ThMnSiC (space group P4/nmm) / DFT (r2SCAN) / volume: 16 Å³ per atom
rhombohedral AsBa₃Bi (space group R3̄) / hybrid DFT (HSE06) / calculated band gap: 1.0 eV
tetragonal AgBiK₂ (space group I4/mmm) / DFT-PBE / magnetic moment: 0.0 μB per atom
MgInAlTe4 (space group I-4) / hybrid DFT (HSE06) / calculated band gap: 2.3 eV